Calculated properties

According to r2SCAN meta-GGA, Zr2CuAuIn2 in Pm has a shortest Cu–In bond length of 2.66 angstrom, a shortest Zr–Cu bond length of 2.67 angstrom, a shortest Au–In bond length of 2.76 angstrom and a shortest Zr–Au bond length of 2.76 angstrom.
According to r2SCAN+U, Ca2MnCrO6 in P-1 has a shortest Cr–O bond length of 1.88 angstrom, a shortest Mn–O bond length of 1.88 angstrom and a shortest Ca–O bond length of 2.32 angstrom.
At the r2SCAN meta-GGA level, SrCu2TiS4 in I222 shows a shortest Cu–S bond length of 2.19 angstrom, a shortest Ti–S bond length of 2.28 angstrom and a shortest Sr–S bond length of 3.15 angstrom.
At the r2SCAN+rVV10 level, Rb2Ce2Se5 in Cmce shows a shortest Ce–Se bond length of 2.84 angstrom and a shortest Rb–Se bond length of 3.40 angstrom.
According to r2SCAN meta-GGA, He2CaZrF6 in Fm-3m has a shortest Zr–F bond length of 2.02 angstrom, a shortest Ca–F bond length of 2.25 angstrom and a shortest He–F bond length of 3.02 angstrom.
According to r2SCAN meta-GGA, VFe6Si in P4/mmm has a closest Fe–Fe contact distance of 2.47 angstrom, a shortest Fe–Si bond length of 2.47 angstrom and a shortest V–Fe bond length of 2.47 angstrom.
At the r2SCAN+rVV10 level, Sr4SnAt4 in C2/m shows a shortest Sr–Sn bond length of 3.17 angstrom and a shortest Sr–At bond length of 3.45 angstrom.
According to r2SCAN meta-GGA, Ag2Te4O11 in P-1 has a shortest Te–O bond length of 1.89 angstrom and a shortest Ag–O bond length of 2.43 angstrom.
According to r2SCAN+U, LiPbTiF6 in Cc has a shortest Ti–F bond length of 1.93 angstrom, a shortest Li–F bond length of 1.99 angstrom and a shortest Pb–F bond length of 2.42 angstrom.
At the r2SCAN meta-GGA level, YMg9Ag3 in C2/m shows a closest Ag–Ag contact distance of 2.81 angstrom, a shortest Mg–Ag bond length of 2.81 angstrom and a shortest Y–Mg bond length of 3.42 angstrom.
At the r2SCAN+U+rVV10 level, KNaWBr6 in P-31c shows a shortest W–Br bond length of 2.56 angstrom, a shortest Na–Br bond length of 2.92 angstrom and a shortest K–Br bond length of 3.20 angstrom.
At the r2SCAN+rVV10 level, C8H16N2O2 in P2_1/c shows a shortest H–N bond length of 1.02 angstrom, a shortest C–H bond length of 1.09 angstrom and a shortest C–O bond length of 1.24 angstrom.
According to r2SCAN meta-GGA, SrNi4SbAs2 in P4/mmm has a shortest Ni–As bond length of 2.31 angstrom, a shortest Ni–Sb bond length of 2.54 angstrom and a shortest Sr–As bond length of 3.29 angstrom.
According to r2SCAN meta-GGA, Tb5Au2Sb in I4/mcm has a shortest Tb–Au bond length of 3.00 angstrom and a shortest Tb–Sb bond length of 3.25 angstrom.
According to r2SCAN+rVV10, NbI2F2 in Immm has a shortest Nb–F bond length of 1.88 angstrom and a shortest Nb–I bond length of 2.76 angstrom.
According to r2SCAN+rVV10, Y6MnAs2 in P-62m has a shortest Y–Mn bond length of 2.90 angstrom and a shortest Y–As bond length of 3.00 angstrom.